DFT results

gallium antimonide, Te incorporated on the Sb sublattice by r²SCAN+rVV10 => net atomic charge of Te from Bader analysis, defect charge state +1 -0.53 e
aluminum arsenide, Te incorporated on the As sublattice by r2SCAN => net atomic charge of Te from Bader analysis, defect charge state +1 -1.49 e
zinc-blende InSb (F-43m), Te on Sb's site by r²SCAN+rVV10 => net atomic charge of Te from Bader analysis, defect charge state +1 -0.65 e